DFT results

When the scandium indium nitride ScInN2 (space group Cmmm, #65) is calculated with B3LYP, the computed lowest direct bandgap is 2.810 eV.
We ran PBE+U on SrFeNO2 (space group P4/mmm) (at 7.5 GPa) and found that its density of states within about 0.2 eV of the Fermi energy is 0.362 states/eV per atom, its spin polarization ratio near the Fermi energy is 87.49 % and its largest on-site spin moment is 3.355 μ_B.
When the Ni-Ga-Al compound Ni2GaAl (space group P4/mmm, #123) ((110) in-plane biaxial strain of -1%) is calculated with GGA-PBE, the volume is 12 A^3/atom.
When Al5P4As (space group I-4m2) is calculated with GGA-PBE, the harmonic average of the effective mass of holes over crystal directions is 0.349 m_e.
We ran GGA-PBE on the cobalt zirconium germanide Co4Zr4Ge7 (space group I4/mmm, #139) and found that its volume is 15 A^3/atom.
We ran GGA-PBEsol on the barium mercury telluride BaHgTe2 (space group R-3m, #166) and found that its cell parameter a is 4.670 angstrom, its unit-cell parameter c is 21.99 angstrom, its crystal density is 7.112 g/cm³ and its average distance from each atom to its closest neighbor is 3.187 angstrom.
We ran PW91 on MoReS4 (space group Pm) (-0.5% uniaxial strain along [100]) and found that its density of states within about 0.2 eV of the Fermi energy is 0.520 states/eV per atom.
We ran GGA-PBEsol on NbTi3Si4 (space group Pmmm) (+2.4% biaxial strain in the (001) plane) and found that its density of states within about 0.2 eV of the Fermi energy is 0.625 states/eV per atom, its elastic strain energy is 7.838 meV/atom and its average in-plane stress (tensile positive) is 3.602 GPa.